r²SCAN+U+rVV10 predicts that CsNaCoCl4 (P21/m, #11) has an energy above hull (E_hull) of 50 meV atom⁻¹ and a crystallographic density Dx of 3.00 g/cm3.